## baddeleyite-type HfO2, substitutional tellurium impurity at the oxygen site, on O bonded to 3 Hf at 2.08 Å on average, magnetization 0 μB per cell at charge +2 and 1 μB per cell at charge +1
r²SCAN results
remark: it has rearranged away from the named sites; one charge is never the lowest (negative U); the host also self-traps holes; such barriers missed their lab check, and real ones can be far lower
classical barrier to hole trapping by the defect in charge state +1, from configuration-coordinate curves: 0.18 eV
Marcus activation energy for hole capture by the defect in charge state +1: 0.08 eV

## monoclinic ZrO2 [P2_1/c], substitutional rhenium impurity at the zirconium site, net magnetization 2 μB (q = -1), 1 μB (q = -2), metastable geometry for q = -1
DD-r2SCAN results
remark: one charge is never the lowest (negative U); the spin is unsure; such barriers missed their lab check, and real ones can be far lower
electron capture barrier E_b (classical, CCD, initial charge state q = -1): 0.01 eV
Marcus electron-capture barrier, q = -1: 0.02 eV

## β-Ga2O3 [C2/m], substitutional tellurium impurity at the oxygen site, on O bonded to 3 Ga at 1.91 Å on average, magnetization 0 μB per cell at charge +2 and 1 μB per cell at charge +1
HISS results
remark: a lower electronic state was found; one charge is never the lowest (negative U); one vibration describes it poorly; from an extrapolated curve; such barriers missed their lab check, and real ones can be far lower
electron capture barrier E_b (classical, CCD, initial charge state q = +2): 0.04 eV

## zinc-blende GaAs [F-43m], vacancy of Ga, net spin 3 μB at charge 0 and 2 μB at charge -1
HSE06 results
remark: the spin is unsure; from an extrapolated curve; such barriers missed their lab check, and real ones can be far lower
electron capture barrier E_b (classical, CCD, initial charge state q = 0): 0.56 eV
classical barrier to hole trapping by the defect in charge state -1, from configuration-coordinate curves: 0.00 eV

## β-Si3N4, interstitial rhodium, total spin moment of 0 μB in the -1 charge state and 1 μB in the -2 charge state
HISS results
remark: one charge is never the lowest (negative U); such barriers missed their lab check, and real ones can be far lower
electron capture barrier E_b (classical, CCD, initial charge state q = -1): 0.18 eV

## InGaZnO4 [P2/m], gallium–vacancy complex (Ga(Zn)–v(O)), cation-ordered cell, O site with 3 In + 1 Zn neighbours and average bond length 2.12 Å, M = 0 μB at charge +3, M = 1 μB at charge +2
DD-r2SCAN results
remark: one charge is never the lowest (negative U); the pair isn't bound at some charges; from an extrapolated curve; such barriers missed their lab check, and real ones can be far lower
electron capture barrier E_b (classical, CCD, initial charge state q = +3): 0.02 eV
Marcus electron-capture barrier, q = +3: 0.00 eV
Marcus activation energy for hole capture by the defect in charge state +2: 1.15 eV

## 4H-SiC [P63mc], interstitial H next to interstitial H, net spin 1 μB at charge -1 and 0 μB at charge -2
HISS results
remark: one charge is never the lowest (negative U); the pair isn't bound at some charges; from an extrapolated curve; such barriers missed their lab check, and real ones can be far lower
classical barrier to hole trapping by the defect in charge state -2, from configuration-coordinate curves: 0.61 eV

## alpha-quartz SiO2, substitutional phosphorus impurity at the silicon site, total spin moment of 0 μB in the +1 charge state and 1 μB in the 0 charge state
HSE06 results
remark: one charge is never the lowest (negative U); from an extrapolated curve; such barriers missed their lab check, and real ones can be far lower
electron capture barrier E_b (classical, CCD, initial charge state q = +1): 0.49 eV
Marcus electron-capture barrier, q = +1: 0.41 eV
Marcus activation energy for hole capture by the defect in charge state 0: 0.38 eV

## diamond-cubic Ge, substitutional yttrium impurity, total spin moment of 0 μB in the +1 charge state and 1 μB in the 0 charge state
DD-r2SCAN results
remark: it has rearranged away from the named sites; one charge is never the lowest (negative U); such barriers missed their lab check, and real ones can be far lower
classical barrier to hole trapping by the defect in charge state 0, from configuration-coordinate curves: 0.00 eV
Marcus activation energy for hole capture by the defect in charge state 0: 0.00 eV

## A-La2O3, substitutional zinc impurity at the lanthanum site, total spin moment of 3 μB in the +2 charge state and 2 μB in the +1 charge state
DD-r2SCAN results
remark: the same atoms are lower as another defect; the spin is unsure; the host also self-traps holes; from an extrapolated curve; such barriers missed their lab check, and real ones can be far lower
classical barrier to hole trapping by the defect in charge state +1, from configuration-coordinate curves: 0.00 eV
Marcus activation energy for hole capture by the defect in charge state +1: 0.00 eV

## bixbyite In2O3, substitutional phosphorus impurity at the oxygen site, total spin moment of 1 μB in the +2 charge state and 0 μB in the +1 charge state
HISS results
remark: it has rearranged away from the named sites; one charge is never the lowest (negative U); such barriers missed their lab check, and real ones can be far lower
electron capture barrier E_b (classical, CCD, initial charge state q = +2): 0.07 eV
Marcus electron-capture barrier, q = +2: 0.09 eV

## wurtzite GaN [P63mc], Re on Ga's site, net spin 2 μB at charge +2 and 1 μB at charge +1
DD-r2SCAN results
remark: from an extrapolated curve; such barriers missed their lab check, and real ones can be far lower
electron capture barrier E_b (classical, CCD, initial charge state q = +2): 0.36 eV

## zinc-blende SiGe [F-43m], Pt on Si's site, an ordered alloy, net spin 2 μB at charge 0 and 1 μB at charge -1
r²SCAN results
remark: the same atoms are lower as another defect; the spin is unsure; a lower electronic state was found; the carrier changes its orbital on the way; from an extrapolated curve; such barriers missed their lab check, and real ones can be far lower
electron capture barrier E_b (classical, CCD, initial charge state q = 0): 0.02 eV
classical barrier to hole trapping by the defect in charge state -1, from configuration-coordinate curves: 0.28 eV

## sapphire (Al2O3), substitutional iridium impurity at the aluminum site, total spin moment of 0 μB in the 0 charge state and 1 μB in the -1 charge state
r²SCAN results
remark: the carrier changes its orbital on the way; from an extrapolated curve; such barriers missed their lab check, and real ones can be far lower
electron capture barrier E_b (classical, CCD, initial charge state q = 0): 0.01 eV

## CuAu-I ordered InGaAs2 [P-4m2], In on As's site, net spin 1 μB at charge +1 and 0 μB at charge 0
HISS results
remark: from an extrapolated curve; such barriers missed their lab check, and real ones can be far lower
classical barrier to hole trapping by the defect in charge state 0, from configuration-coordinate curves: 0.01 eV

## diamond cubic Si [Fd-3m], As on Si's site next to interstitial C, net spin 1 μB at charge 0 and 0 μB at charge -1
r²SCAN results
remark: it has rearranged away from the named sites; such barriers missed their lab check, and real ones can be far lower
electron capture barrier E_b (classical, CCD, initial charge state q = 0): 0.05 eV
Marcus electron-capture barrier, q = 0: 0.05 eV
Marcus activation energy for hole capture by the defect in charge state -1: 0.81 eV